When BaBe2MnCl8 (space group R-3) is calculated with r2SCAN+U, the modulus of the beryllium nuclear quadrupole coupling e²Qq/h is 0.041 MHz, the highest Be NQR frequency is 0.020 MHz, the Mn-site Vzz is -0.72 ×10²¹ V/m², the (Vxx − Vyy)/Vzz at the Mn site is 0.00, the modulus of the manganese nuclear quadrupole coupling e²Qq/h is 5.73 MHz and the highest Mn NQR frequency is 1.72 MHz.
When CaPdAu (space group Imma) is calculated with r²SCAN, the C11 is 158 GPa, the C12 is 60.3 GPa, the C13 is 89.3 GPa, the C22 is 156 GPa, the C23 is 77.6 GPa and the C33 is 138 GPa.
We ran HSE on Mg2ZnWN4 (space group I-42m) and found that its calculated band gap is 3.21 eV.
When Sr2Au4Zn2Ga (space group I4/mmm) is calculated with r²SCAN, the R at λ = 450 nm is 58 %, the R at λ = 550 nm is 53 %, the R at λ = 633 nm is 65 % and the R at λ = 650 nm is 68 %.